Calculated properties

compound & case & theory & remark & IR intensity per cell with the field normal to the surface [km/mol] \\
\hline
(101)-oriented alpha-cristobalite SiO$_{2}$ with 4.9 Q3 Si-OH surface sites per nm² & band of the Si-O stretch of OH bonded to Al and Si (one mode per cell) at the reacting site after the step O-SiMe3* + Al2Me6 → O-Al2Me5* + SiMe4 (earlier: SiMe3(NMe2) binds at O-H and loses NMe2 as HNMe2), 1.6 nm² cell & rev-vdW-DF2 & not checked against measurements; the product may have lower forms & 41 \\
(OH + H)/Si(100)-(2×1) with one pair on every dimer and all pairs oriented alike along the row & band of the Si-O stretch of OH bonded to Si (3 modes per cell) at the reacting site before the step O-H* + HfCl4 → O-HfCl3* + HCl, 1.2 nm² cell & PBEsol & not checked against measurements & 190 \\